Simulation summary

[r2SCAN+rVV10] one Ru atom on free-standing graphene with a four-atom hole (one C and its three neighbours), where it lands (remark: the spin state depends on the k-mesh): Hirshfeld spin moment of Ru = 1.21 Bohr magnetons, total magnetization = 0.99 Bohr magnetons